Computed values

Calculations on interstitial O near the SiO2/Si(111) interface (5.6 Å into the amorphous SiO2 from interface 2, bonded to 2 Si at charge 0, bonded to 2 Si at charge -2) with HSE (remark: one site in one model; the defect moves or rebonds away from this site; its depth differs with its charge; this method missed its lab check) yield a (0/-2) charge transition level above the Si VBM of 0.07 eV, a trap level depth Ec − Et for the 0/-2 transition, relative to Ec of silicon of 1.06 eV, a thermodynamic transition level ε(0/-2) relative to the valence band maximum of amorphous SiO2 of 3.63 eV and a (0/-2) charge transition level below the CBM of amorphous SiO2 of 3.84 eV.